| Compound | Space group | Method | Result |
|---|---|---|---|
| trigonal Cu₂Ge₂LaSc | P-3m1, no. 164 | DFT (r2SCAN) | quadrupole coupling size (Sc) 0.910 MHz; highest NQR line (Sc) 0.195 MHz; field gradient Vzz (Cu) 3.93 ×10²¹ V/m²; field gradient's asymmetry (Cu) 0.00; quadrupole coupling size (Cu) 20.9 MHz; highest NQR line (Cu) 10.4 MHz |
| orthorhombic AlAs₂NaRb₂ | Ibam, no. 72 | r2SCAN+rVV10 | quadrupole coupling size (Na) 2.94 MHz; highest NQR line (Na) 1.54 MHz; field gradient Vzz (Al) -0.049 ×10²¹ V/m²; field gradient's asymmetry (Al) 0.75; quadrupole coupling size (Al) 0.173 MHz; highest NQR line (Al) 0.048 MHz |
| tetragonal InPd₂Sr₅ | I4/mcm, no. 140 | DFT (r2SCAN) | quadrupole coupling size (In) 6.23 MHz; highest NQR line (In) 1.04 MHz |
| monoclinic CsS₄SbSi | P2₁/m, no. 11 | r2SCAN+rVV10 | quadrupole coupling size (Sb) 207 MHz; highest NQR line (Sb) 60.2 MHz; field gradient Vzz (Si) -2.51 ×10²¹ V/m²; field gradient's asymmetry (Si) 0.07 |
| Mg2PdAu5 | Pbam | DFT (r2SCAN) | quadrupole coupling size (Pd) 69.4 MHz; highest NQR line (Pd) 20.8 MHz |
| orthorhombic LaPdZn₃ | Cmcm, no. 63 | DFT (r2SCAN) | quadrupole coupling size (Pd) 214 MHz; highest NQR line (Pd) 62.9 MHz |
| trigonal MnO₆TiW | P-31c, no. 163 | r2SCAN+U | quadrupole coupling size (O) 1.53 MHz; highest NQR line (O) 0.418 MHz |
| tetragonal Fe₂HfTa | P4/mmm, no. 123 | DFT (r2SCAN) | quadrupole coupling size (Ta) 78.5 MHz; highest NQR line (Ta) 16.8 MHz; field gradient Vzz (Fe) 0.64 ×10²¹ V/m²; field gradient's asymmetry (Fe) 0.96 |
| monoclinic Au₄MgZr | C2/m, no. 12 | DFT (r2SCAN) | quadrupole coupling size (Zr) 13.9 MHz; highest NQR line (Zr) 3.92 MHz |
| HfPdPtAu | I-4m2 | DFT (r2SCAN) | quadrupole coupling size (Pd) 33.9 MHz; highest NQR line (Pd) 10.2 MHz |
| 6H-perovskite Ba₃CaO₉Ru₂ | - | DFT (r2SCAN) | quadrupole coupling size (Ru) 3.35 MHz; highest NQR line (Ru) 1.01 MHz |
| tetragonal CaMg₆O₈Zn | P4/mmm, no. 123 | DFT (r2SCAN) | quadrupole coupling size (Zn) 0.551 MHz; highest NQR line (Zn) 0.165 MHz |
| tetragonal AsLiNa₂Se₄ | I-4, no. 82 | r2SCAN+rVV10 | quadrupole coupling size (As) 2.84 MHz; highest NQR line (As) 1.42 MHz; field gradient Vzz (Se) 51.5 ×10²¹ V/m²; field gradient's asymmetry (Se) 0.01 |
| tetragonal InOY₃ | I4/mmm, no. 139 | DFT (r2SCAN) | quadrupole coupling size (O) 2.07 MHz; highest NQR line (O) 0.621 MHz |
| TaRu2Au | P4/mmm | DFT (r2SCAN) | quadrupole coupling size (Ru) 45.0 MHz; highest NQR line (Ru) 13.3 MHz |
| tetragonal La₂Pd₄ScSi₃ | P-4m2, no. 115 | DFT (r2SCAN) | quadrupole coupling size (Sc) 24.2 MHz; highest NQR line (Sc) 5.18 MHz |